Calculated properties

pristine Mo(110) slab, band of the rock of CH3 bonded to Mo and Si (mixed with the rock of CH3 bonded to Si; the highest in wavenumber of 3 such; one mode per cell) at the reacting site after the step SiMe3(NMe2) → SiMe3* + NMe2*, 1.1 nm² cell | PBEsol (remark: not checked against measurements; the product may have lower forms) | infrared intensity (per cell, field normal to the surface) 20 km/mol